Simulation summary

At the DFT-r2SCAN level, SiS4O14 (P21/c) shows a magnetic moment of 0.0 μB/atom.

At the r2SCAN+rVV10 level, CdZn3Se4 (Pmn21) shows a magnetic moment of 0.0 μB/atom.

According to r2SCAN+rVV10, SrSb2S4 (P21/c) has a magnetic moment of 0.0 μB/atom.

According to DFT-r2SCAN, HfF (Fm-3m) has a magnetic moment of 0.0 μB/atom.